DFT results

When CH3I on the (111) surface of platinum is calculated with rev-vdW-DF2, the nearest-neighbour I_ads–Pt_surf distance is 2.63 Å, the intra-adsorbate C–H bond length is 1.09 Å and the intra-adsorbate C–I bond length is 2.17 Å.